## Au2 Mg1 Se4 Si1 (space group I-42m)
CAM-B3LYP results
calculated minimum direct energy gap: 3.351 eV

## Sb1 Sc1 Se3 (space group P2₁/m), +1.6% (001) biaxial strain
DD-r2SCANH results
calculated minimum direct energy gap: 1.636 eV